PBEsol+SOC gives a slab model of the (10-10) surface of In2La6Sb (thickness: approx. 8 Å, indexing: ordered cell, substitution: Zn for outermost In) a WF of 2.92 eV.
PBEsol predicts that Mn6Nb7(10-11) surface in R-3m (film thickness 8.4 Å) has a WF of 4.16 eV.
r2SCAN gives Al3MnSc3Si2(10-10) surface in P-62m (film thickness 5.7 Å) (remark: not the ground state) a WF of 3.55 eV.
r2SCAN predicts that AlAgY(11-20) surface in P-6m2 (film thickness 6.9 Å) (remark: doubtful: the cells may differ in a second way, such as a distortion that only some of them made, so their differences needn't come from the stated change) has a WF of 3.84 eV.
r2SCAN gives a P-for-Te substitution (P_{Te}) (next to 1 Bi and 5 Sb) in a sheet of BiSb3Se4Te2 (1-in-4 replacement) (remark: doubtful) a WF of 5.71 eV.
r2SCAN gives a (110) film of GdHg (about 13 Å thick, with Lu for the outermost Gd) a WF of 3.81 eV.
r2SCAN gives the (110) surface of MnBiO4 in I41/amd (10.2 Å film) a WF of 5.96 eV.
r2SCAN+SOC predicts that an isolated sheet of TiZrSe2Te2 in P2/m (2L) has a WF of 5.14 eV.
r2SCAN gives CuAu2Sc3(110) surface in P4/mmm (film thickness 11.7 Å) a WF of 3.70 eV.
HSE06 gives Ga2AgPd8(110) surface in C2/m (film thickness 3.8 Å) a WF of 4.82 eV.
r2SCAN gives the (10-11) surface of AlB2-type MgB2 in P6/mmm (12.7 Å film) a WF of 3.53 eV.
mTASK gives InTi(110) surface in Pmma (film thickness 10.2 Å) a WF of 3.46 eV.
r2SCAN predicts that Al4Mo2Sc(101) surface in I4/mmm (film thickness 16.5 Å) has a WF of 4.60 eV.
LDA gives the (010) surface of Sr2Ir2CuSi3 in Amm2 (8.4 Å film) a WF of 3.18 eV.
SOGGA predicts that the (100) surface of Ti2IrGe2 in P4/mnc (9.6 Å film) has a WF of 3.97 eV.
HSE06 gives the (0001) surface of RuRh3 in P63/mmc (4.3 Å film) a WF of 5.25 eV.